Computed values

formula, space group, case, functional, remark, result
Bi on Pd's site in amorphous Pd80Si20, -, mean over sites, DFT (r2SCAN), a learned potential made the glass, Bader charge of Bi 0.60 e; Bader volume of Bi 19.2 Å³; magnetic moment of Bi 0 μB; distance from Bi to its nearest atom 2.72 Å
TiAlN2, "I41/amd, #141", "bismuth at the nitrogen position, chemically ordered alloy", DFT (r2SCAN), -, Bader charge of Bi -1.46 e; magnetic moment of Bi 0 μB; relaxation volume 28.9 Å³; shortest Bi-Al distance 2.33 Å; shortest Bi-Ti distance 2.41 Å; shortest Bi-N distance 2.90 Å
titanium disilicide (TiSi2), "Cmcm, #63", "bismuth at the silicon position, energetically preferred site among the inequivalent ones", DFT (r2SCAN), -, Bader charge of Bi -0.39 e; magnetic moment of Bi 0 μB; relaxation volume 16.6 Å³; shortest Bi-Si distance 2.69 Å; shortest Bi-Ti distance 2.75 Å
silver (Ag), "Fm-3m, #225", "bismuth diffusion by exchange with a vacancy, substitutional on the Ag site, paired with V_Ag", DFT (r2SCAN), -, Bader charge of Bi (at the transition state) 0.19 e; magnetic moment of Bi (at the transition state) 0 μB; relaxation volume (at the transition state) 9.0 Å³; shortest Bi-Ag distance (at the transition state) 2.93 Å